## α-Ge, substitutional Rh impurity (RhGe), ground-state structure at each charge state q
HSE06 results
P_min (q = 0), lowest principal value of the elastic dipole tensor P_ij (P > 0 for expansion): -5.2 eV
intermediate eigenvalue of the elastic dipole tensor in charge state 0 (positive for lattice expansion): -4.1 eV
elastic dipole tensor, max. principal value (q = 0, > 0 for expansion): 3.4 eV